When the reaction Al(Me-amd)I* → AlI* + Me-amd* on Al/Cu-terminated η2-CuAl(001) (axes b < c < a) (Me-amd: N,N'-dimethylacetamidinate) is calculated with optB88-vdW//rev-vdW-DF2 (remark: this method puts whole depositions too far uphill), the reaction energy (each species adsorbed separately) is 0.39 eV.

When the reaction cyclo[CH(SiCl2)CHCHCHCH]* → (Cp)* + SiCl2* on Si/Ti-terminated Ti5Si3(0001) is calculated with optB88-vdW//rev-vdW-DF2 (remark: not checked against measurements; the program warned about an electronic state), the reaction energy (each species adsorbed separately) is -1.31 eV.

We ran RPBE//rev-vdW-DF2 on CH₃OH* dissociation to CH₃O* + H* on C₆H₆/Mo(321) with 1.2 C₆H₆ species/nm² (lateral cell area: 1.67 nm²) (remark: not checked against measurements) and found that its reaction energy (each species adsorbed separately) is -1.72 eV.

When the bond scission step CHC* → C2* + H* on the Al/Rh-terminated (110) facet of RhAl decorated with Al adatoms at 15.8 nm⁻² (lateral cell area: 1.01 nm²) is calculated with RPBE//rev-vdW-DF2 (remark: not checked against measurements; the surface itself rearranges; an adsorbed state may be short-lived), the reaction energy (each species adsorbed separately) is 0.47 eV.